DFT results

Q: What does B3LYP-D4/C-PCM with 12 explicit outer waters give for [MnF₄(H₂O)₂]⁻(aq) (OC-6 geometry, quintet)?
A: The mean bond length from Mn to F is 1.870 Å, the mean bond length from Mn to water is 2.263 Å, the number of hydrogen bonds donated to the outer waters is 4 and the number of hydrogen bonds accepted from the outer waters is 7.